Computed values

hydrogen interstitial (H_i) in low-density amorphous InGaZnO4, density 4.75 g/cc by HSE (remark: a learned potential made the glass; not checked against measurements; some of its traps are shallow in r2SCAN, and may ionise in a larger cell) -> standard deviation over sites of the energy as a hydroxyl beside two trapped electrons less that as a hydride (charge -1) 0.45 eV
GaN(0001) covered by 3/4 ML OH + 1/4 ML H2O at Ga atop sites, band of the O-H stretch of hydrogen-bonded OH2 bonded to Ga (the 4th highest in wavenumber of 5 such; 2 modes per cell), supercell cross-section 1.0 nm² by rev-vdW-DF2 (remark: not checked against measurements; the slab has an unscreened polarization field) -> infrared intensity (per cell, field normal to the surface) 2.2 km/mol
a-In-Ga-Zn-O (In:Ga:Zn = 4:2:3) containing an O_i defect, at a site where it rests at charge 0 as a peroxide ion, with O bonded to Zn at 1.91 Å, Zn at 2.05 Å, and O bonded to In at 2.13 Å, In at 2.28 Å, In at 2.52 Å, Fermi level at the conduction band minimum, against ½O2 by HSE (remark: a learned potential made the glass; not checked against measurements, and a related check on crystals missed; a single hole may be bound too weakly; one site in one model) -> formation energy (charge -1) 1.20 eV
argutite (GeO2), interstitial boron atom by DD-RSH-CAM + a hydrogenic model with r²SCAN's band mass (remark: a lower state may be missing; the host's gap may be too wide; this method missed its lab check) -> transition level above valence band (+1/0) 5.21 eV, transition level below conduction band (+1/0) 0.02 eV